Computed values

Q: What does r2SCAN on r2SCAN+rVV10 geometries give for an N atom (bonded to 2 C and Si, and to Al of the surface) of intact adsorbed SiH3(NiPr2) on clean (10-10)-oriented AlN surface (surface coverage 1.08 nm⁻²) (remark: at best metastable, as a reacted form is lower)?
A: The Bader charge on N in the ground state is -1.56 e, the Bader charge of N with the core hole (hole charge included) is -1.35 e and the extra electrons in the adsorbate's Bader volumes with the core hole relative to the ground state (overestimate of charge transfer) is 0.17.

Task: estimate the DFT (r2SCAN) result for an aluminum-for-gallium substitution neighboring a silicon-for-gallium substitution in gallium nitride (charge state +1).
Answer: q_Bader(N) for one atom 1.0 Å from the defect center -2.03 e, q_Bader(N) for one atom 2.0 Å from the defect center -1.86 e, avg. Bader charge (2 N sites, 2.5 Å from defect center) -1.81 e, avg. Bader charge (2 Ga sites, 2.7 Å from defect center) 1.61 e, avg. Bader charge (2 Ga sites, 2.8 Å from defect center) 1.61 e and avg. Bader charge (2 N sites, 2.9 Å from defect center) -1.86 e

Task: estimate the r2SCAN on r2SCAN+rVV10 geometries result for an N atom (bonded to 2 C and Ta, and to Ir of the surface; one of 2 alike) of intact adsorbed Ta(NtBu)(NEt2)3 on clean (111) surface of iridium (surface coverage 0.63 nm⁻²).
Answer: Bader charge on N in the ground state -1.11 e, Bader charge of N with the core hole (hole charge included) -1.14 e and extra electrons in the adsorbate's Bader volumes with the core hole relative to the ground state (overestimate of charge transfer) 0.71

Task: estimate the r2SCAN on r2SCAN+rVV10 geometries result for an N atom (in C6H17HfN2O; bonded to 2 C and Hf, and to Zr of the surface) of the adsorbed product of the step O-Hf(NEtMe)3* + H2O → O-Hf(NEtMe)2(OH)* + HNEtMe (earlier: Hf(NEtMe)4 binds at O-H and loses NEtMe as HNEtMe) on hydroxylated monoclinic ZrO2(-111), with 4.5 bridging OH per nm² (coverage 0.75 per nm²) (remark: the product may have lower forms).
Answer: Bader charge on N in the ground state -1.31 e, Bader charge of N with the core hole (hole charge included) -1.21 e and extra electrons in the adsorbate's Bader volumes with the core hole relative to the ground state (overestimate of charge transfer) 0.21

Q: What does r2SCAN on r2SCAN+rVV10 geometries give for an N atom (in C2H6N; bonded to 2 C, and to Hf of the surface) of the adsorbed product of the step ZrCp(NMe2)3 → Zr(C5H5)(NMe2)2* + NMe2* on clean (-111) face of HfO2 in the monoclinic phase (surface coverage 0.76 nm⁻²) (remark: the product may have lower forms)?
A: The Bader charge on N in the ground state is -1.26 e, the Bader charge of N with the core hole (hole charge included) is -1.20 e and the extra electrons in the adsorbate's Bader volumes with the core hole relative to the ground state (overestimate of charge transfer) is 0.26.

Q: What does DFT (r2SCAN) give for an N atom (bonded to 6 Ta at 2.17 to 2.30 Å; 3.1 Å from the defect's centre; 2.2 Å into the electrode from the electrode's other outer plane) at an N vacancy (4.4 Å into the electrode from the electrode's outer plane) in a stack of amorphous HfO2 layer between (001)-oriented TaN electrodes with an additional 4.8 oxygen atoms per square nanometre (remark: one small model of the interface; the stack has a lower, rebuilt form)?
A: The Bader charge on N in the ground state is -1.83 e.

Q: What does r2SCAN on r2SCAN+rVV10 geometries give for an N atom (bonded to H and 2 C, and to Si of the surface) of intact adsorbed HNMe2 on bare Si0.5Ge0.5(100), with buckled dimers (p(2×2)) (coverage 0.82 per nm²) (remark: one random arrangement of the alloy)?
A: The Bader charge on N in the ground state is -1.35 e, the Bader charge of N with the core hole (hole charge included) is -1.30 e and the extra electrons in the adsorbate's Bader volumes with the core hole relative to the ground state (overestimate of charge transfer) is 0.26.

Task: estimate the DFT (r2SCAN) result for a phosphorus-for-silicon substitution neighboring a titanium-for-silicon substitution in beta-silicon nitride (charge state +1).
Answer: partial charge q from Bader analysis of one N atom 3.3 Å away from the defect center, the higher in signed value of 2 types there -2.04 e, avg. Bader charge (2 Si sites, 3.3 Å from defect center) 3.08 e, q_Bader(Si) for one atom 3.4 Å from the defect center 3.09 e, q_Bader(N) for one atom 3.5 Å from the defect center -2.31 e, q_Bader(Si) for one atom 4.0 Å from the defect center 3.08 e and q_Bader(Si) for one atom 4.4 Å from the defect center 3.09 e

Task: estimate the DFT (r2SCAN) result for Mg on B's site next to O on N's site in h-BN (P63/mmc) (at the measured lattice, charge 0).
Answer: q_Bader(N) for one atom 3.0 Å from the defect center -2.27 e, q_Bader(B) for one atom 3.0 Å from the defect center 2.22 e, avg. Bader charge (2 B sites, 3.1 Å from defect center) 2.21 e and avg. Bader charge (2 N sites, 3.4 Å from defect center) -2.23 e

Task: estimate the r2SCAN on r2SCAN+rVV10 geometries result for an N atom (in C6H18HfN3; bonded to 2 C and Hf) of the adsorbed product of the step Hf(NMe2)4 → Hf(NMe2)3* + NMe2* on bare β-Ga2O3(010) (coverage 0.73 per nm²) (remark: the surface is metastable, as it has a lower form; the product may have lower forms).
Answer: Bader charge on N in the ground state -1.31 e, Bader charge of N with the core hole (hole charge included) -1.20 e and extra electrons in the adsorbate's Bader volumes with the core hole relative to the ground state (overestimate of charge transfer) 0.24

Q: What does DFT (r2SCAN) give for an additional N atom in a-Ta75Si25 (in one cell, at the highest saddle of the easiest endless path, with nearby atoms Ta 1.96, Ta 1.97, Ta 2.05, Ta 2.08 Å away) (remark: a learned potential made the glass)?
A: The q_Bader(N) is -1.62 e, the approximate V̄_N per atom is 9.7 Å3 and the maximum host-atom displacement d_max (found for tantalum) is 0.38 Å.

Task: estimate the r2SCAN on r2SCAN+rVV10 geometries result for an N atom (bonded to N and O, and to Co of the surface) of intact adsorbed N2O on clean (0001) surface of cobalt (surface coverage 1.19 nm⁻²) (remark: at best metastable, as a reacted form is lower).
Answer: Bader charge on N in the ground state 0.07 e, Bader charge of N with the core hole (hole charge included) -0.29 e and extra electrons in the adsorbate's Bader volumes with the core hole relative to the ground state (overestimate of charge transfer) 0.95

Q: What does DFT (r2SCAN) give for N bound to the Ta vacancy in Ta2AlC (P6_3/mmc) (N with 3 Al and 1 Ta neighbors)?
A: The N Bader charge is -2.24 e and the N Bader volume is 15.4 Å3.

Task: estimate the r2SCAN on r2SCAN+rVV10 geometries result for an N atom (in H3N2; bonded to 2 H and N, and to Ti of the surface) of the adsorbed product of the step N2H4 → NHNH2* + H* (N2H4 dissociates at a bond to H) on bare rutile TiO2(110) (coverage 0.87 per nm²) (remark: the product may have lower forms).
Answer: Bader charge on N in the ground state -0.88 e, Bader charge of N with the core hole (hole charge included) -1.01 e and extra electrons in the adsorbate's Bader volumes with the core hole relative to the ground state (overestimate of charge transfer) 0.34

Task: estimate the r2SCAN on r2SCAN+rVV10 geometries result for a surface N atom (bonded to 2 H and Si, and to B of the adsorbate; level with the adsorbate-free surface's top heavy atom) beside intact adsorbed BF3 on dimerized Si(100) (2×1) fully covered by NH2/H pairs, one per dimer, with the NH2 groups in line along one side of the row (surface coverage 0.85 nm⁻²).
Answer: Bader charge on N in the ground state -1.69 e and Bader charge of N with the core hole (hole charge included) -1.47 e

Task: estimate the r2SCAN on r2SCAN+rVV10 geometries result for an N atom (in H3N2; bonded to H and N, and to 2 In of the surface) of the adsorbed product of the step OH* + N2H4 → NHNH2* + H2O on hydroxylated cubic bixbyite In2O3(111) (3.4 bridging OH/nm²) (surface coverage 0.56 nm⁻²) (remark: the product may have lower forms).
Answer: Bader charge on N in the ground state -0.88 e, Bader charge of N with the core hole (hole charge included) -0.86 e and extra electrons in the adsorbate's Bader volumes with the core hole relative to the ground state (overestimate of charge transfer) 0.38

Task: estimate the r2SCAN on r2SCAN+rVV10 geometries result for an N atom (in C6H18N3Ta; bonded to 2 C and Ta; N-C 1.45 Å, N-Ta 1.99 Å; one of 2 alike) of the adsorbed product of the step O-H* + O-Ta(NMe2)4* → (O)2Ta(NMe2)3* + HNMe2 (earlier: Ta(NMe2)5 binds at O-H and loses NMe2 as HNMe2) on amorphous InGaZnO4 with 6.9 OH groups/nm² (surface coverage 0.86 nm⁻²) (remark: one small patch, and a learned potential made the glass; the surface is metastable, as it has a lower form; the product may have lower forms).
Answer: Bader charge on N in the ground state -1.28 e, Bader charge of N with the core hole (hole charge included) -1.20 e, extra electrons in the adsorbate's Bader volumes with the core hole relative to the ground state (overestimate of charge transfer) 0.20 and highest minus lowest initial-state N 1s core-level shift (CLS) among like atoms 0.05 eV

Q: What does r2SCAN on r2SCAN+rVV10 geometries give for an N atom (bonded to C and Ta; accepting an H bond from O) of intact adsorbed Ta(NtBu)(NMe2)3 on hydroxylated α-Al2O3(0001) termination with 15.3 μ-OH/nm² (surface coverage 0.73 nm⁻²)?
A: The Bader charge on N in the ground state is -1.29 e, the Bader charge of N with the core hole (hole charge included) is -1.15 e and the extra electrons in the adsorbate's Bader volumes with the core hole relative to the ground state (overestimate of charge transfer) is 0.12.

Q: What does r2SCAN on r2SCAN+rVV10 geometries give for an N atom (in NH2; bonded to 2 H, and to 3 Ti of the surface) of the adsorbed product of the step NH3 → NH2* + H* (NH3 dissociates at a bond to H) on clean (0001) surface of titanium (surface coverage 0.84 nm⁻²) (remark: the product may have lower forms)?
A: The Bader charge on N in the ground state is -1.54 e, the Bader charge of N with the core hole (hole charge included) is -1.43 e and the extra electrons in the adsorbate's Bader volumes with the core hole relative to the ground state (overestimate of charge transfer) is 0.51.

Q: What does r2SCAN on r2SCAN+rVV10 geometries give for a surface N atom (bonded to 2 H and Si, and to C of the adsorbate; donating 2 H bonds to N; 0.6 Å below the adsorbate-free surface's top heavy atom) beside intact adsorbed MeCHO on amorphous Si2N2O surface with NH2, OH and NH densities of 1.7, 3.4 and 3.4 nm⁻², respectively (surface coverage 0.85 nm⁻²) (remark: one small patch, and a learned potential made the glass; the surface is metastable, as it has a lower form; at best metastable, as a reacted form is lower)?
A: The Bader charge on N in the ground state is -1.36 e and the Bader charge of N with the core hole (hole charge included) is -1.33 e.

Q: What does r2SCAN on r2SCAN+rVV10 geometries give for an N atom (in H3NSi3; bonded to 3 Si, and to 2 Ta of the surface) of reacted trisilylamine (split into H3NSi3 (on Ta) and 6 × H (on Ta)) on clean (110) surface of tantalum (surface coverage 0.81 nm⁻²) (remark: other products may be lower)?
A: The Bader charge on N in the ground state is -2.21 e, the Bader charge of N with the core hole (hole charge included) is -1.74 e and the extra electrons in the adsorbate's Bader volumes with the core hole relative to the ground state (overestimate of charge transfer) is 0.90.

Q: What does r2SCAN on r2SCAN+rVV10 geometries give for an N atom (bonded to O and Si of the surface) of adsorbed atomic N on amorphous SiO2 with 4.1 Si-CH3 groups/nm² (surface coverage 0.69 nm⁻²) (remark: one small patch, and a learned potential made the glass; at best metastable, as a reacted form is lower; a bond of the surface opens)?
A: The Bader charge on N in the ground state is -0.64 e and the spin magnetic moment localised on the nitrogen site in the ground state (GS) is 0.53 μ_B.

Q: What does DFT (r2SCAN) give for an additional N atom in a-Ta4N (one amorphous cell, energetically most favourable site, Ta 2.08 Å, Ta 2.09 Å, Ta 2.11 Å, Ta 2.14 Å, Ta 2.15 Å nearby) (remark: a learned potential made the glass)?
A: The q_Bader(N) is -1.69 e, the approximate V̄_N per atom is 5.1 Å3 and the maximum host-atom displacement d_max (found for tantalum) is 0.13 Å.

Task: estimate the DFT (r2SCAN) result for an N atom (bonded to 5 Ti at 2.06 to 2.10 Å; 3.0 Å from the defect's centre; 4.3 Å into the electrode from the electrode's other outer plane) at an N vacancy (4.3 Å into the electrode from the electrode's outer plane) in a stack of amorphous HfO2 layer between (001)-oriented TiN electrodes with an additional 5.2 oxygen atoms per square nanometre (remark: one small model of the interface; the stack has a lower, rebuilt form; includes a wider rearrangement of the stack).
Answer: Bader charge on N in the ground state -1.72 e